ZnCd3As4O14 in P1 by PBEsol → volume 13.3 Å³ per atom